Simulation summary

## reaction Ru(C2H5)Cp(CO)2* → Ru(cyclo[CCHCHCHCH])(C2H5)(CO)2* + H* on Ru(0001) precovered with 5.0 C2H5 per nm², 1.59 nm² cell
rev-vdW-DF2 results
remark: this method missed its lab check on clean surfaces' barriers; the layer rearranges into a higher form than its reference, and a lower one may exist; the search may have missed a lower arrangement of the layer; any barrier to entering the layer is left out
apparent activation barrier, referenced to the gas-phase reactant: -0.67 eV

## reaction Ir(C2H4)2(acac)* → Ir(C2H4)2* + acac* on Ir(111) precovered with 11.2 Al per nm², 1.61 nm² cell, acac: acetylacetonate
RPBE//rev-vdW-DF2 results
remark: the surface itself rearranges; the search may have missed a lower arrangement of the layer; DFT didn't follow the whole path
apparent activation barrier, referenced to the gas-phase reactant: -1.07 eV

## SiH2I2(ads) → SiHI2(ads) + H(ads) on TaSi2(10-12) (Si termination, I precoverage 6.5 nm⁻²), 1.53 nm² cell
optB88-vdW//rev-vdW-DF2 results
remark: the same calculation in rev-vdW-DF2 missed its lab check on clean surfaces' barriers; the barrier may be far too high, as the path may not begin at the reactant's lowest pose; the surface itself rearranges; the search may have missed a lower arrangement of the layer; a lower path, on which other bonds change too, may exist; any barrier to entering the layer is left out
apparent activation barrier, referenced to the gas-phase reactant: 1.74 eV

## SiH2Cl2* → SiH2Cl* + Cl* on Si-terminated C54-TiSi2(111) with preadsorbed CH3 at 10.3 nm⁻², 1.36 nm² cell
RPBE//rev-vdW-DF2 results
remark: the layer has a lower arrangement that the search missed; the surface itself rearranges; the layer rearranges into a lower form than its reference; may include a further rebuilding of the surface; the barrier may be too low, as DFT didn't follow the whole path
apparent activation barrier, referenced to the gas-phase reactant: 3.18 eV

## the reaction Ni(CO)4* → Ni(CO)3* + CO* on Ni-terminated δ-Ni2Si(100) (axes b < a < c) precovered with 2.9 N(CH3)2 per nm², 1.05 nm² cell
RPBE//rev-vdW-DF2 results
remark: the layer rearranges into a higher form than its reference, and a lower one may exist; the saddle is mainly another motion than the bond's breaking; the top lies below the separated reactants or products
apparent activation barrier, referenced to the gas-phase reactant: 0.16 eV

## reaction MoCp2Cl2* → MoCp2Cl* + Cl* on Mo(110) precovered with 11.4 H per nm², 1.75 nm² cell
r2SCAN+rVV10//rev-vdW-DF2 results
remark: the same calculation in rev-vdW-DF2 missed its lab check on clean surfaces' barriers; any barrier to entering the layer is left out; the top lies below the separated reactants or products
apparent activation barrier, referenced to the gas-phase reactant: -2.61 eV

## the reaction SiH3N(CH3)2* → SiH2N(CH3)2* + H* on Ni/Si-terminated NiSi(111) precovered with 1.9 (EtCp) per nm², 1.54 nm² cell
RPBE//rev-vdW-DF2 results
remark: the saddle has no imaginary mode on a rigid slab; any barrier to entering the layer is left out; the saddle is mainly another motion than the bond's breaking
apparent activation barrier, referenced to the gas-phase reactant: 0.77 eV

## surface reaction SiBr3CH3(a) → SiBr3(a) + CH3(a) on (Sc,Si)-terminated ScSi(010) in the c < a < b axis convention
RPBE//rev-vdW-DF2 results
remark: it probably has a faster way to split; only an estimate, as no saddle converged; a reactant or product has no intact minimum
apparent activation barrier, referenced to the gas-phase reactant: -0.83 eV

## surface reaction SiI3OCH(CH3)2_ads → SiI2OCH(CH3)2_ads + I_ads on Ti5Si3(0001), Si/Ti termination
r2SCAN+rVV10//rev-vdW-DF2 results
remark: the same calculation in rev-vdW-DF2 missed its lab check; run without spin, with rev-vdW-DF2's change with spin added; the program warned about an electronic state; it probably has a faster way to split
apparent activation barrier, referenced to the gas-phase reactant: -3.20 eV

## Al–N(CH3)2 bond scission in surface-bound Al(N(CH3)2)3, yielding Al(N(CH3)2)2* and N(CH3)2*, on Al/Ni-terminated NiAl(110) with a coadsorbed CO layer of 8.5 per nm², 1.64 nm² cell
r2SCAN+rVV10//rev-vdW-DF2 results
remark: the same calculation in rev-vdW-DF2 missed its lab check on clean surfaces' barriers; the surface itself rearranges; any barrier to entering the layer is left out
apparent activation barrier, referenced to the gas-phase reactant: 0.35 eV

## reaction Rh(EtCp)(cod)* → Rh(cyclo[CH2CH2CHCHCH2CHCHCH])(EtCp)* + H* on Rh(111) precovered with 1.3 (EtCp) per nm², 1.57 nm² cell, cod: 1,5-cyclooctadiene
RPBE//rev-vdW-DF2 results
remark: any barrier to entering the layer is left out
apparent activation barrier, referenced to the gas-phase reactant: 1.72 eV

## Si3H8(ads) → SiH3SiHSiH3(ads) + H(ads) on NbSi2(10-12) (Si termination, I precoverage 5.2 nm⁻²), 1.53 nm² cell
optB88-vdW//rev-vdW-DF2 results
remark: the same calculation in rev-vdW-DF2 missed its lab check on clean surfaces' barriers; the layer rearranges into a higher form than its reference, and a lower one may exist; any barrier to entering the layer is left out
apparent activation barrier, referenced to the gas-phase reactant: -0.18 eV

## reaction AlCl3* → AlCl2* + Cl* on Al-terminated γ-TiAl(110) precovered with 4.4 N(CH3)2 per nm², 1.37 nm² cell
optB88-vdW//rev-vdW-DF2 results
remark: the same calculation in rev-vdW-DF2 missed its lab check on clean surfaces' barriers; the saddle has no imaginary mode on a rigid slab; the layer rearranges into a higher form than its reference, and a lower one may exist; any barrier to entering the layer is left out
apparent activation barrier, referenced to the gas-phase reactant: -0.73 eV

## Al(CH3)3* → Al(CH3)2* + CH3* on Pt(111)
r2SCAN+rVV10//rev-vdW-DF2 results
remark: the same calculation in rev-vdW-DF2 missed its lab check; a reactant or product has no intact minimum; further bonds break past the saddle
apparent activation barrier, referenced to the gas-phase reactant: -3.17 eV

## reaction Cu(acac)2* → Cu(acac)* + acac* on Al-terminated θ-CuAl2(001) precovered with 1.1 acac per nm², 1.83 nm² cell, acac: acetylacetonate
rev-vdW-DF2 results
remark: this method missed its lab check on clean surfaces' barriers; the saddle has no imaginary mode on a rigid slab
apparent activation barrier, referenced to the gas-phase reactant: -4.75 eV

## surface reaction SiCl4* → SiCl3* + Cl* on silicon-terminated tetragonal WSi2(112) precovered with 9.6 CO/nm², 1.24 nm² cell
optB88-vdW//rev-vdW-DF2 results
remark: the same calculation in rev-vdW-DF2 missed its lab check on clean surfaces' barriers; the layer has a lower arrangement that the search missed; the barrier may be too high, as the path starts above the reactants' lowest state; the surface itself rearranges; counts from the reactant's rearranged layer; the top may be too high, as its layer is in a higher form than the reactant's; the search may have missed a lower arrangement of the layer; may include a further rebuilding of the surface; the layer is metastable; the barrier may be too low, as DFT didn't follow the whole path
apparent activation barrier, referenced to the gas-phase reactant: 1.07 eV